At the ωB97X-D3(BJ) level, the reactant complex for gas-phase oxidative addition of H2S to Ru(CO)3 to give RuH(SH)(CO)3 (singlet) shows a S-H distance (bond that the reaction breaks) of 1.34 Å, a S-H Mayer bond order (bond that the reaction breaks) of 0.95, a Ru-S distance (bond that the reaction forms) of 2.41 Å, a Ru-S Mayer bond order (bond that the reaction forms) of 0.50, a Ru-H distance (bond that the reaction forms) of 3.05 Å and a Ru-H Mayer bond order (bond that the reaction forms) of 0.00.